Computed values

Compound  measured  Method  Remark  Result
Zr2Ga on Ge(110)  -  r2SCAN with HSE06 band edges  this method failed its lab check  n-SBH 0.53 eV; p-SBH 0.12 eV
trigonal Te (10-10) covered by CrSi2-type TaGe₂ (0001)  -  r2SCAN+rVV10 with HSE06 band edges  this method failed a lab check: a barrier's change between two metals on one substrate  n-SBH 0.34 eV; p-SBH 0.07 eV
a-Lu₂O₃/Ge gate stack  the interface of Ge with Lu2O3: conduction band offset 2.1 eV (Lu2O3's edge is the higher, film, oxide grown by ALD, internal photoemission); the interface of Lu2O3 with Ge: valence band offset 2.9 eV (Ge's edge is the higher, (100) face, XPS)  r2SCAN with hybrid band edges  a learned potential made the glass; this method failed its lab check  band offset CBM(Lu₂O₃) − CBM(Ge) 2.589 eV; band offset VBM(Ge) − VBM(Lu₂O₃) 2.287 eV
Ti₂N contact to Si (100)  -  r2SCAN with HSE06 band edges  this method failed its lab check  n-SBH 0.42 eV; p-SBH 0.70 eV
ErSi contact to Si (110), with B segregated at the interface  -  r2SCAN with HSE06 band edges  this method failed its lab check; 4f levels left out  n-SBH 0.63 eV; p-SBH 0.49 eV
Fm-3m CoSi2(111) on I4/m Ga2Te5(101)  -  r2SCAN+rVV10 with HSE06 band edges  this method failed a lab check: a barrier's change between two metals on one substrate  n-SBH 0.50 eV; p-SBH 0.99 eV
TiSi₂ contact to 4H-SiC (0001)  -  r2SCAN with HSE06 band edges  this method failed its lab check  n-SBH 1.32 eV; p-SBH 1.82 eV
ScPd₃ contact to ZnTe (001)  -  r2SCAN with HSE06 band edges  this method failed its lab check  n-SBH 0.79 eV; p-SBH 1.16 eV
a-Sc₀.₇Si₀.₃O₁.₄₁N₀.₁₆/GaN gate stack  -  r2SCAN with hybrid band edges  a learned potential made the glass; this method failed a lab check: barrier for electrons  band offset CBM(Sc₀.₇Si₀.₃O₁.₄₁N₀.₁₆) − CBM(GaN) 2.234 eV
monoclinic HfO₂ (10-1) covered by rhombohedral As (0001)  -  r2SCAN+rVV10 with HSE06 band edges  this method failed a lab check: a barrier's change between two metals on one substrate  n-SBH 2.60 eV; p-SBH 3.06 eV
NbAl₃ contact to GaAs (100)  -  r2SCAN with HSE06 band edges  this method failed its lab check  n-SBH 0.27 eV; p-SBH 0.96 eV
Ni (001)–Sr-terminated SrZrO₃ (101) (orthorhombic perovskite structure) interface  -  r2SCAN+rVV10 with HSE06 band edges  -  n-SBH 2.03 eV
a-Ho₀.₈Ta₀.₂O₁.₇/Si gate stack  -  r2SCAN with hybrid band edges  a learned potential made the glass; this method failed its lab check; 4f levels left out  band offset CBM(Ho₀.₈Ta₀.₂O₁.₇) − CBM(Si) 1.633 eV; band offset VBM(Si) − VBM(Ho₀.₈Ta₀.₂O₁.₇) 3.113 eV
cubic MgSe (100) covered by tetragonal Y₂BiO₂ (001)  -  r2SCAN+rVV10 with HSE06 band edges  this method failed a lab check: a barrier's change between two metals on one substrate  n-SBH -0.31 eV; p-SBH 2.85 eV
HfN contact to 6H-SiC (0001)  -  r2SCAN with HSE06 band edges  this method failed its lab check  n-SBH 1.13 eV; p-SBH 1.77 eV
Ni (111)–BN (110) (zinc blende structure) interface  -  r2SCAN+rVV10 with HSE06 band edges  -  n-SBH 3.16 eV